Mg₃Al₂N₄ [No. 15], neutral Mg vacancy (V(Mg)) (6-fold site), calculated in a cell of 36 atoms by DFT (PBEsol) -> average outward movement of the atoms coordinating the defect site -0.339 Å, maximum host-atom displacement 2.214 Å
As₂Se₃, Sb-for-Se substitution (Sb(Se)) (site 3 of 3) in a sheet, on 1 of 18 sublattice sites by DFT (PBEsol) (remark: doubtful: it includes the strain energy of another functional's geometry) -> substitutional energy 1.1 eV